Computed values

Task: estimate the GGA-PBE result for Hf2Nb4B4C (space group C2).
Answer: density of states within about 0.4 eV of the Fermi level 0.357 states/eV per atom and energy of mixing from Hf2Nb4C5 and Hf2Nb4B5 in the C2 structure -15.50 meV/atom

Task: estimate the revPBE result for a Sb-on-Os substitution in Ba2LiOsO6 (space group Fm-3m, No. 225) (1 in 4) (remark: doubtful).
Answer: density of states within about 0.4 eV of the Fermi level 0.185 states/eV per atom